[r²SCAN] Si dangling bond back-bonded to three C atoms near the Al2O3/4H-SiC(0001) interface, 0.9 Å into the 4H-SiC from interface 1, the Si face, (0001), of 4H-SiC against Al2O3, total charge +1, reaction: Si-H + H on an anion → bare Si + H2 (remark: one path at one site in one model; the H2 is bound to the site; a doubtful saddle; no saddle lies above both ends; the same calculation in HSE06 missed its lab check): energy of the transition state relative to the neutral dangling bond alone, H2 in the gas and a hole at the valence edge of 4H-SiC = -1.01 eV